At the LDA level, NiAl (P4/mmm) (under -1% of biaxial strain in the (001) plane) shows a density of states within about 0.4 eV of the Fermi energy of 0.434 states/eV per atom.
At the r²SCAN level, the Te<sub>S</sub> defect (next to 1 Cd and 3 Zn) in ordered Cd<sub>0.5</sub>Zn<sub>0.5</sub>S (No. 156) (1 in every 18 substituted) shows a unit cell dimension a of 3.997 Å, a c-axis lattice parameter of 6.613 Å, a ⟨d⟩ from the doped site to its 4 NNs of 2.660 Å and a volumetric strain based on volume per atom of 2.156 %.
According to GGA-PBEsol, the Al<sub>Ti</sub> defect in TiSiO<sub>4</sub> (No. 216) (1 in every 4 substituted) (remark: doubtful) has a total spin magnetic moment of the cell of 0.184 Bohr magnetons and a maximum site-projected spin moment of 0.019 Bohr magnetons.
According to GGA-PBEsol, the (100) Au<sub>4</sub>NI surface (No. 119) (t<sub>film</sub> = 3.6 Å) has a surface energy σ of 0.61 J m⁻².
At the GGA-PBE level, the V<sub>Ge</sub><sup>×</sup> defect (site 6 of 7) in ordered Si<sub>0.125</sub>Ge<sub>0.875</sub> (No. 8) (32-atom supercell, Ge-rich conditions) shows a ΔE<sub>f</sub> of 2.17 eV.
According to GGA-PBE, Ge<sub>2</sub>SiC (No. 156) has a density of states within about 0.2 eV of the Fermi energy of 0.171 states/eV per atom and a Fermi velocity averaged over the Fermi surface of 4.492 10⁵ m/s.
According to GGA-PBEsol, the (100) PtF<sub>4</sub> surface (No. 43) (t<sub>film</sub> = 7.0 Å) has a workfunction of 8.02 eV.
At the r²SCAN level, Sn substituting for Ti in BaTiO3 (Pm-3m) (1 in 8) (remark: doubtful: it includes the strain energy of another functional's geometry) shows an energy of substitution of 4.71 eV.